DFT results

LiCaGaF<sub>6</sub> in P312, No. 149 / PBEsol+D3(BJ) / calculated smallest direct gap: 6.688 eV
Sc<sub>2</sub>Co<sub>3</sub>Ga in R-3m, No. 166 / r2SCAN / lattice constant a: 5.002 Å / c lattice constant: 11.51 Å
BaPdP in I41md, (110) surface, 12.4 Å film / PBEsol / surface formation energy: 0.72 J m-2
Pt<sub>5</sub>Cu<sub>2</sub>Ga in Pbam, No. 55, (100) surface plane, 5.4 Å film / HISS / calculated E<sub>gap</sub>: 0.00 eV
ZrPd<sub>2</sub>Si<sub>2</sub> in Cmc2<sub>1</sub>, No. 36, neutral vacancy on the Zr sublattice (V<sub>Zr</sub>), 30-atom cell, from the pure elements / r²SCAN+D3(BJ)-ATM / energy of formation: 3.53 eV
orthorhombic Li7AuN2 in Cmmm, #65, O_{N} center, sublattice concentration 1/12 / r2SCAN / lattice constant a: 6.342 Å / cell length b: 10.38 Å / c lattice constant: 3.832 Å / average distance from the dopant site to its 7 nearest neighbors: 1.987 Å / lattice volume change on a per-atom basis: -1.013 %
CrFe<sub>2</sub>GaC in P4/mmm, No. 123, neutral Ga-on-Fe antisite defect (Ga<sub>Fe</sub>), 30-atom cell / BEEF-vdW / D(E) averaged from about 0.4 eV below to about 0.4 eV above E<sub>F</sub>: 0.844 states/eV per atom / spin polarization near E<sub>F</sub>: -31.57 % / net spin magnetic moment per cell: 25.27 Bohr magnetons / largest atomic spin magnetic moment: 1.805 Bohr magnetons
Ag in Fm-3m, No. 225, (311) surface plane, 7.3 Å film / PBEsol+D3(BJ) (remark: doubtful: it includes the strain energy of another functional's geometry) / surface formation energy: 1.79 J m-2; vs measured: Ag (Fm-3m): mean surface energy = 1.14 J/m² (crystal-vapor)
BeCdSn<sub>2</sub>As<sub>4</sub> in I-4, No. 82, Bi at the Sn position (Bi<sub>Sn</sub>) (site 2 of 2), 1 in 8 / LDA (remark: doubtful: it includes the strain energy of another functional's geometry) / energy of substitution: 1.21 eV
Ni<sub>5</sub>As in C2/m, No. 12 / LDA (remark: doubtful: it includes the strain energy of another functional's geometry) / heat of formation: -0.15 eV atom⁻¹
Sc<sub>3</sub>Ru<sub>2</sub>Co in C2/m, No. 12 / optB86b-vdW / D(E) averaged from about 0.4 eV below to about 0.4 eV above E<sub>F</sub>: 0.864 states/eV per atom
Ni<sub>2</sub>Zn<sub>3</sub>Ge in Fd-3m, No. 227, Mn at the Ni position (Mn<sub>Ni</sub>), 1 in 8 / HSE06 / D(E) averaged from about 0.4 eV below to about 0.4 eV above E<sub>F</sub>: 0.214 states/eV per atom / spin polarization near E<sub>F</sub>: -0.85 % / net spin magnetic moment per cell: 4.086 Bohr magnetons / largest atomic spin magnetic moment: 3.933 Bohr magnetons
Li<sub>3</sub>SbNi<sub>2</sub>O<sub>6</sub> in C2/m, No. 12 / vdW-DF-cx / calculated largest energy gap near the Fermi level: 1.207 eV / calculated highest occupied to lowest unoccupied eigenvalue gap: 1.207 eV
In3Ga3PAs5 in P1 / SevenNet-0 (machine-learned potential) / longitudinal acoustic velocity (polycrystalline average): 3.983 km s⁻¹ / transverse sound velocity v<sub>t</sub> of the polycrystalline aggregate: 2.087 km s⁻¹ / θ<sub>D</sub> from elastic constants: 234.7 K
AuCu<sub>6</sub>Sn<sub>5</sub> in P-6m2, No. 187, Pt at the Cu position (Pt<sub>Cu</sub>) (site 1 of 3), 1 in 18 / MS0 / D(E) averaged from about 0.4 eV below to about 0.4 eV above E<sub>F</sub>: 0.352 states/eV per atom
PbCdZn<sub>2</sub>Se<sub>4</sub> in I-4, No. 82 / PBEsol / B<sub>0</sub>: 51 GPa